Calculated properties

Al(CH3)Br* dissociation into AlBr* and CH3* on Mo(110) was studied in harmonic transition-state theory on optB88-vdW//rev-vdW-DF2 (remark: the same calculation in rev-vdW-DF2 missed its lab check on barriers; a bond is so stretched that an adsorbate may be little more than its pieces; the barrier may be far too high, as the path may not begin at the reactant's lowest pose; no saddle, as the path falls straight to the products), where its log10 of the forward rate constant in s⁻¹ at 200 °C equals 3.2, its log10 of the forward rate constant in s⁻¹ at 300 °C equals 4.7 and its log10 of the forward rate constant in s⁻¹ at 400 °C equals 5.7.
Within harmonic transition-state theory on r²SCAN+rVV10//rev-vdW-DF2, the reaction Ru(dmbd)(CO)3* + O* → Ru(CH3C(CH)C(CH2)CH3)(CO)3* + OH* on Ru(10-11) (dmbd: 2,3-dimethylbutadiene) (remark: the same calculation in rev-vdW-DF2 missed its lab check on barriers) is found to have a lg(kf/s⁻¹) at 200 °C, site-normalised, unit coverages of -3.0, a lg(kf/s⁻¹) at 300 °C, site-normalised, unit coverages of -0.1, a lg(kf/s⁻¹) at 400 °C, site-normalised, unit coverages of 2.0 and a log10 kb (s⁻¹ per site, unit coverages) at 300 °C of -1.3.
Within harmonic transition-state theory on rev-vdW-DF2, the reaction CH3C(O)NCH* + O* → CH3C(O)NC* + OH* on the Rh(111) surface (remark: this method missed its lab check on barriers) is found to have a lg(kf/s⁻¹) at 200 °C, site-normalised, unit coverages of -1.1, a lg(kf/s⁻¹) at 300 °C, site-normalised, unit coverages of 1.6, a lg(kf/s⁻¹) at 400 °C, site-normalised, unit coverages of 3.4 and a log10 kb (s⁻¹ per site, unit coverages) at 300 °C of -0.1.